First-principles data

With HSE06 on r2SCAN geometries, we obtain for an O atom (bonded to 3 In and 1 Zn; 3.41 Å from the defect) at interstitial H (charge -1; as a hydroxyl; nearest metals Zn at 2.6 Å, Zn at 2.7 Å, In at 2.7 Å, Ga at 3.1 Å and Ga at 3.3 Å) in amorphous InGaZnO4 (remark: such values missed their lab check; a learned potential made the glass; metals trap two of the electrons, and in HSE06 such forms are almost never as stable as charge +1; includes a lasting rearrangement of the glass) an oxygen-17 quadrupolar coupling C_Q of 0.86 MHz.